First-principles data

According to r2SCAN+rVV10, Rb2CdAsH (P21/m) has a m<sub>e</sub>* (DOS) of 0.59 m_0, a CB effective density of states at 300 K of 1.1e+19 cm⁻³, an energy separation between the two lowest conduction bands of 0.34 eV, a hole effective mass of 2.3 m_0, an effective hole mass for density of states calculations of 6.5 m_0 and an effective density of states in the valence band at 300 K of 4.1e+20 cm⁻³.